Simulation summary

Cr3NiLi2O8 (R-3m, no. 166)
functional: r2SCAN meta-GGA
maximum local spin moment: 2.330 Bohr magnetons

WHfS2Se2 (Pm)
functional: r²SCAN+D3(BJ)
N(E) within ~0.4 eV of EF: 0.440 states/eV per atom

Al9Co2Eu (P6/mmm, no. 191), external pressure of 5 GPa
functional: DFT (PBEsol)
remark: doubtful
N(E) within ~0.4 eV of EF: 0.451 states/eV per atom
electron spin polarization in an energy window around EF: 53.67 %

Sn3SSe2 (Cmcm, no. 63)
functional: DFT (PBEsol)
ΔE vs. I4/mmm order: -0.629 meV per atom